Simulation summary

When substitutional Co (Co<sub>Fe</sub>) in gamma-iron (6.25% Co) is calculated with PBEsol+DMFT, the largest paramagnetic-state d-shell local moment at long times is 1.631 μ_B and the largest instantaneous d-shell moment m<sub>inst</sub> is 2.344 μ_B.

When the Fe-Co-Ni compound Fe<sub>5</sub>Co<sub>3</sub>Ni<sub>2</sub> (C2/m, no. 12) is calculated with PBEsol+DMFT, the largest paramagnetic-state d-shell local moment at long times is 2.427 μ_B and the largest instantaneous d-shell moment m<sub>inst</sub> is 2.682 μ_B.

When a (001) slab of Cr-Al compound CrAl<sub>2</sub> (I4<sub>1</sub>/amd, no. 141) (11.5 Å film) is calculated with PBEsol+DMFT, the largest paramagnetic-state d-shell local moment at long times is 3.645 μ_B and the largest instantaneous d-shell moment m<sub>inst</sub> is 3.840 μ_B.

When Ir-site Rh (Rh<sub>Ir</sub>) (next to 6 Gd and 3 In) in Gd-Ir-In compound GdIrIn (P31m, no. 157) (1 in 9) is calculated with PBEsol+DMFT, the largest paramagnetic-state d-shell local moment at long times is 0.030 μ_B and the largest instantaneous d-shell moment m<sub>inst</sub> is 1.159 μ_B.